First-principles data

| Formula | Symmetry | Case | Theory | Distance from P to Hf (the nearest Hf among the neighbors of P and of its starting site) [Å] | Stretching force constant between P and Hf (the nearest Hf among the neighbors of P and of its starting site) [eV/Å²] | Distance from P to O (the 4th nearest O among the neighbors of P and of its starting site) [Å] | Stretching force constant between P and O (the 4th nearest O among the neighbors of P and of its starting site) [eV/Å²] | Distance from P to Hf (the 2nd nearest Hf among the neighbors of P and of its starting site) [Å] | Stretching force constant between P and Hf (the 2nd nearest Hf among the neighbors of P and of its starting site) [eV/Å²] |
|---|---|---|---|---|---|---|---|---|---|
| monoclinic HfO2 | P21/c | P on O's site, threefold O site, charge +5, P relaxed off the site, like an interstitial beside a vacancy | HSE06 | 2.55 | 10.8 | 2.68 | -0.4 | 2.78 | 6.1 |